Relaxed structures from a DFT study of (benzene)(1,3-cyclohexadiene)ruthenium adsorbed on Co(0001), with a full layer of H in fcc hollows

They can include metastable forms and reference structures, such as a clean host or a free molecule. Learned potentials proposed many of the starting structures, and made any amorphous part.

A slab (C12Co64H30Ru, net moment 115.7 μB), relaxed in r2SCAN+rVV10 with the first 32 atoms held:
107
Lattice="9.8533 0 0 -4.9267 8.5332 0 0 0 28" pbc="T T F"
Co 0 1.422 5
Co 2.463 1.422 5
Co 4.927 1.422 5
Co 7.39 1.422 5
Co -1.232 3.555 5
Co 1.232 3.555 5
Co 3.695 3.555 5
Co 6.158 3.555 5
Co -2.463 5.689 5
Co 0 5.689 5
Co 2.463 5.689 5
Co 4.927 5.689 5
Co -3.695 7.822 5
Co -1.232 7.822 5
Co 1.232 7.822 5
Co 3.695 7.822 5
Co 1.232 0.711 7.001
Co 3.695 0.711 7.001
Co 6.158 0.711 7.001
Co 8.622 0.711 7.001
Co 0 2.844 7.001
Co 2.463 2.844 7.001
Co 4.927 2.844 7.001
Co 7.39 2.844 7.001
Co -1.232 4.978 7.001
Co 1.232 4.978 7.001
Co 3.695 4.978 7.001
Co 6.158 4.978 7.001
Co -2.463 7.111 7.001
Co 0 7.111 7.001
Co 2.463 7.111 7.001
Co 4.927 7.111 7.001
Co 7.364 1.436 9.05
Co -0.024 1.436 9.05
Co 2.439 1.437 9.054
Co 4.9 1.437 9.054
Co -1.257 3.571 9.05
Co 1.208 3.571 9.053
Co 3.669 3.571 9.055
Co 6.131 3.571 9.052
Co -2.49 5.703 9.054
Co -0.025 5.703 9.055
Co 2.438 5.703 9.055
Co 4.9 5.703 9.055
Co -3.721 7.835 9.054
Co -1.257 7.836 9.057
Co 1.206 7.835 9.054
Co 3.669 7.834 9.052
Co 1.211 0.723 11.032
Co 3.671 0.725 11.042
Co 6.13 0.722 11.03
Co 8.597 0.722 11.023
Co -0.022 2.86 11.025
Co 2.44 2.859 11.038
Co 4.899 2.86 11.037
Co 7.362 2.86 11.023
Co -1.256 4.995 11.032
Co 1.208 4.993 11.039
Co 3.67 4.992 11.04
Co 6.131 4.993 11.038
Co -2.489 7.124 11.042
Co -0.023 7.124 11.042
Co 2.438 7.123 11.038
Co 4.903 7.122 11.037
H 7.364 0.011 11.948
H 9.839 0.011 11.948
H 6.132 2.141 11.945
H 8.6 2.146 11.927
H 7.368 4.284 11.948
H 2.441 0.013 11.969
H 4.906 0.012 11.969
H 1.213 2.141 11.952
H 3.673 2.147 11.969
H -0.023 4.283 11.952
H 2.438 4.276 11.969
H 4.909 4.276 11.969
H -1.253 6.411 11.968
H 1.211 6.411 11.972
H 3.673 6.418 11.968
H 6.136 6.411 11.97
C 8.644 0.743 14.624
C 7.375 1.381 14.638
C 7.271 2.79 14.65
H 3.791 8.197 14.608
H 6.474 0.779 14.652
H 0.932 1.072 14.684
C -0.042 1.545 14.655
C -0.133 2.956 14.681
H 6.296 3.261 14.671
C -1.406 3.578 14.729
H 0.769 3.554 14.73
H -1.479 4.659 14.778
Ru 8.531 2.102 16.378
H 6.242 1.216 17.793
H 1.081 1.876 17.854
C 7.298 1.374 18
C 0.017 1.736 18.033
C 7.698 2.727 18.238
H 2.809 7.828 18.227
H 5.088 8.148 18.249
C -0.746 2.925 18.258
H 7.006 3.56 18.285
H -0.312 3.917 18.322
C 7.986 0.235 18.725
C 9.506 0.447 18.742
H 7.591 0.156 19.746
H 0.033 0.471 19.772
